Computed values

## Ba₂SrCaTe₄ (P2/m)
PET-OMat-S (machine-learned potential) results
B_0: 30 GPa

## In3Ga3SSe5, sheet
DFT-LDA results
electron affinity: 4.54 eV